Task: estimate the PET-OMat-S (machine-learned potential) result for In$_{2}$GaAlAs$_{4}$ [Pmm2].
Answer: Debye temperature from elastic wave velocities 275.2 K

Task: estimate the GFN1-xTB (tight binding) result for Pb$_{4}$Te$_{3}$Se [Pm-3m].
Answer: Debye temperature from elastic wave velocities 246.6 K

Q: What does PBE give for PdPt3 [Pm-3m]?
A: The Debye temperature from elastic wave velocities is 240.8 K.

Task: estimate the PET-MAD-S 1.6 (machine-learned potential) result for MgCdO2 [P4/mmm].
Answer: Debye temperature from elastic wave velocities 513.2 K

Q: What does SevenNet-0 (machine-learned potential) give for In2AlAs2Sb [Imm2]?
A: The Debye temperature from elastic wave velocities is 202.8 K.

Task: estimate the MACE-MPA-0 (machine-learned potential) result for Y2InN3 [Pmmm].
Answer: Debye temperature from elastic wave velocities 526.5 K

Q: What does r2SCAN+D4 give for Ga$_{2}$AsN [P-4m2]?
A: The Debye temperature from elastic wave velocities is 432.6 K.

Task: estimate the PET-OMat-S (machine-learned potential) result for Co$_{3}$NiGeSi$_{3}$ [Pm].
Answer: Debye temperature from elastic wave velocities 496.7 K

Task: estimate the PBE result for AgCuBr$_{2}$ [P3m1].
Answer: Debye temperature from elastic wave velocities 129.7 K

Task: estimate the PBEsol result for MgCd$_{2}$ZnS$_{4}$ [P3m1].
Answer: Debye temperature from elastic wave velocities 260.9 K

Q: What does PBEsol give for NiAs$_{2}$ [C2/c]?
A: The Debye temperature from elastic wave velocities is 351.4 K.

Task: estimate the PBEsol result for SnSi$_{3}$CGe$_{3}$ [Cm] (remark: doubtful).
Answer: Debye temperature from elastic wave velocities 436.3 K

Q: What does PBEsol give for In$_{4}$As$_{2}$PSb [I-4] (remark: doubtful)?
A: The Debye temperature from elastic wave velocities is 227.4 K.

Task: estimate the SevenNet-l3i5 (machine-learned potential) result for Fe$_{3}$Rh$_{3}$Si$_{2}$Ge [P-6].
Answer: Debye temperature from elastic wave velocities 311.9 K

Q: What does PBEsol give for AlInN2 [P-4m2]?
A: The Debye temperature from elastic wave velocities is 537.0 K.

Q: What does PBEsol give for Si3GeC2 [Cc]?
A: The Debye temperature from elastic wave velocities is 771.4 K.

Q: What does PET-MAD-S 1.6 (machine-learned potential) give for CdHgTe2 [P-4m2]?
A: The Debye temperature from elastic wave velocities is 119.7 K.

Q: What does SevenNet-0 (machine-learned potential) give for Al$_{2}$WMo$_{3}$ [P2/m]?
A: The Debye temperature from elastic wave velocities is 197.1 K.

Task: estimate the PET-OMat-S (machine-learned potential) result for TaNb$_{3}$P$_{2}$N$_{2}$ [Pm].
Answer: Debye temperature from elastic wave velocities 481.7 K

Task: estimate the PET-MAD-S 1.6 (machine-learned potential) result for GaAl$_{3}$Sb$_{4}$ [Pm].
Answer: Debye temperature from elastic wave velocities 268.1 K

Task: estimate the EAM (force field) result for L10 AgPd [P4/mmm].
Answer: Debye temperature from elastic wave velocities 251.4 K

Q: What does PBEsol give for Pb$_{2}$SeS [P4/mmm]?
A: The Debye temperature from elastic wave velocities is 215.2 K.

Task: estimate the SevenNet-l3i5 (machine-learned potential) result for ScAl$_{2}$InO$_{6}$ [R3].
Answer: Debye temperature from elastic wave velocities 653.9 K

Q: What does PET-OMat-S+D3(BJ) (machine-learned potential) give for BiSb$_{3}$Te$_{6}$ [Pm]?
A: The Debye temperature from elastic wave velocities is 158.3 K.

Task: estimate the MACE-MPA-0+D3(BJ) (machine-learned potential) result for Al$_{4}$As$_{3}$PO$_{16}$ [I-4].
Answer: Debye temperature from elastic wave velocities 341.9 K

Q: What does PET-OMAD-S (machine-learned potential) give for HfGeSiN$_{4}$ [Cc]?
A: The Debye temperature from elastic wave velocities is 494.2 K.

Q: What does MACE-MPA-0+D3(BJ) (machine-learned potential) give for Hf$_{2}$SnSiO$_{8}$ [I-4m2]?
A: The Debye temperature from elastic wave velocities is 413.7 K.

Task: estimate the SevenNet-0 (machine-learned potential) result for Nb3Zr2N5 [C2/m].
Answer: Debye temperature from elastic wave velocities 481.2 K

Q: What does r2SCAN give for Ca$_{4}$Se$_{3}$S [Pm-3m]?
A: The Debye temperature from elastic wave velocities is 353.0 K.

Q: What does PBE give for MoCoSi [F-43m]?
A: The Debye temperature from elastic wave velocities is 467.2 K.

Task: estimate the MACE-MPA-0 (machine-learned potential) result for Cd3In2SnO8 [Cm].
Answer: Debye temperature from elastic wave velocities 298.1 K

Task: estimate the MACE-MPA-0 (machine-learned potential) result for In$_{4}$GaSb$_{5}$ [Imm2].
Answer: Debye temperature from elastic wave velocities 190.1 K